When SrMnRhAs2 (I-4m2) is calculated with r2SCAN, the B0 is 69 GPa. When VPt4Zn3 (P4/mmm) is calculated with r2SCAN, the B0 is 200 GPa. When monoclinic PdPb2Cl6 (P2_1/c, No. 14) is calculated with r2SCAN+rVV10, the B0 is 32 GPa. We ran r2SCAN on olivine-type ZnNa2Cl4 and found that its B0 is 19 GPa. When K4HgAs2 (R-3m) is calculated with r2SCAN+rVV10, the B0 is 18 GPa. When triclinic C15H11NO4 (P-1, No. 2) is calculated with r2SCAN+rVV10, the B0 is 15 GPa. We ran r2SCAN+rVV10 on K3TaSe4 (Pnma) and found that its B0 is 19 GPa. When hexagonal Ga2CaBaSi2 (P6_3/mmc, No. 194) is calculated with r2SCAN, the B0 is 57 GPa.